DFT results

crystal  symmetry  case  method  remark  VBM depth below vacuum [eV]
hafnium pentatelluride  #8  2D form, 3 layers  r2SCAN+D3(BJ)  doubtful  4.66